Calculated properties

r2SCAN meta-GGA run on CaMgZn2Al2 in P-3m1 finished: formation energy per atom = -0.21 eV/atom
HSE06 hybrid DFT run on TiPdAl in P-62m finished: formation energy per atom = -0.74 eV/atom
vdW-DF2 run on CaAg3Zn2 in Cmmm finished: formation energy per atom = -0.25 eV/atom
AM05 run on LaPdGeC in P4/nmm (remark: doubtful: it includes the strain energy of another functional's geometry) finished: formation energy per atom = -0.35 eV/atom
DFT (PBEsol) run on AgHg2GaTe4 in I-42m finished: formation energy per atom = -0.18 eV/atom
r²SCAN+D4 run on Ga4BAs4Sb in R3m finished: formation energy per atom = -0.16 eV/atom
HSE06 hybrid DFT run on Ag3Cu in Pmm2 finished: formation energy per atom = 0.07 eV/atom
r²SCAN+D3(BJ)-ATM run on Li2GaRhO4 in P2/m (remark: doubtful: it includes the strain energy of another functional's geometry) finished: formation energy per atom = -1.85 eV/atom
r2SCAN meta-GGA run on Hf2TiV3In2C2 in Fmmm finished: formation energy per atom = -0.42 eV/atom
vdW-DF-C09 run on CdZn4S3Te2 in R3m (remark: doubtful: it includes the strain energy of another functional's geometry) finished: formation energy per atom = -0.60 eV/atom
DFT (PBEsol) run on TaRhRu in P63/mmc finished: formation energy per atom = -0.33 eV/atom
mBEEF run on TaRe2MoP4 in P3m1 finished: formation energy per atom = -0.34 eV/atom